Computed values

Task: estimate the optPBE-vdW result for Cu2TeS (Cmc2_1, orthorhombic).
Answer: electronic DOS in a window of about ±0.2 eV centered on the Fermi energy 0.242 states/eV per atom

Q: What does PBEsol give for Sr3RuFe2Se9 (P-3m1, trigonal) (remark: doubtful)?
A: The electronic DOS in a window of about ±0.4 eV centered on the Fermi energy is 0.958 states/eV per atom, the spin polarization near the Fermi level is -13.20 % and the largest atomic spin magnetic moment is 2.455 Bohr magnetons.